DFT results

amorphous In-Zn-O with In:Zn = 5:1, In atom (bonded to 4 O; 3.63 Å from the defect) at an O vacancy holding one H (charge +1; as H on metal; the missing O was bonded to 3 In; nearest metals In at 2.0 Å, In at 2.0 Å, In at 2.2 Å, Zn at 3.3 Å and In at 3.6 Å); r2SCAN meta-GGA (remark: not checked against measurements; a learned potential made the glass; without the cell's charged background, about 0.2 eV higher per unit of positive charge; with the core hole its sign may differ); initial-state In 1s binding-energy shift (relative to its element's mean in the defect-free film): 0.44 eV; initial-state In 1s binding-energy shift (relative to the same atom without the defect): 0.14 eV
gaseous Te(NH2)(NHtBu), name: amido(tert-butylamido)tellurium; ωB97M-V//ωB97X-D3(BJ) (remark: not checked against measurements; the ion is at best metastable); adiabatic ionization energy: 7.26 eV